Computed values

1. Cu2O(100) with 5.6 bridging OH per nm² (a model of copper's native oxide) versus amorphous SiO2 with 4.1 OH per nm², initial uptake of bis(cyclopentadienyl)ruthenium with no inhibitor, precursor at 10 Pa: transition-state theory on rev-vdW-DF2//r2SCAN+rVV10 (no better than guessing on published processes) (remark: this method missed its lab check on sticking probabilities; first steps on ideal surfaces, not a film's selectivity; one patch of a glass that a learned potential made; the slab has a lower form; this approach missed its lab check on selectivity; uptake on oxidised Cu is rough) orders of magnitude in uptake-rate ratio, oxidized Cu over SiO2, at 150 °C 5.3, orders of magnitude in uptake-rate ratio, oxidized Cu over SiO2, at 250 °C 3.5, orders of magnitude in uptake-rate ratio, oxidized Cu over SiO2, at 350 °C 2.3